Simulation summary

Compound; Space group; Case; Method; Remark; Result
CdPb₂STe₂; P3̄m1; -; PBEsol; doubtful: the gap is so narrow that the bands may be inverted; directionally averaged hole effective mass (harmonic mean) 0.455 m_e
Cl₄MgNa₂; Cmmm; -; r²SCAN; -; frequency of the highest optical mode at Γ in the computed cell 304.0 cm-1
FeGeMn₂; F4̄3m; -; HSE06; doubtful; atomic volume 15.1 Å3/atom
H₂S₃SeY₂; Pm; +1.5% uniaxial strain along [010], other dimensions held; rVV10; -; "energy difference ΔE with respect to the unstrained lattice 1.174 meV atom⁻¹; uniaxial tensile stress (negative in compression) 1.115 GPa"
CaCuGe₂Pd; I4̄m2; -; MS-PBEl; -; atomic volume 18.3 Å3/atom
Al₂N₄ScY; C2/m; -; mBJ; -; theoretical direct band gap 2.522 eV
C₂Cr₂Sr; I4/mmm; +1% biaxial strain in the (001) plane; vdW-DF-cx; -; atomic volume 13.9 Å3/atom
AuN2Te; P-1; -; HSE06+D3(BJ); -; bulk modulus B0 11 GPa